Simulation summary

Within r2SCAN+rVV10, Er₂PoS₂ [Immm, no. 71] (remark: 4f levels left out) is found to have a calculated VBM–CBM gap of 1.77 eV. IrScB₄ [Pbam, no. 55] was studied in DFT (r2SCAN), where its σ_abs/V for a small spherical nanoparticle in water at λ = 400–700 nm equals 12 μm²/μm³ and its σ_abs/V for a small spherical nanoparticle in water at λ = 700–1350 nm equals 6.9 μm²/μm³.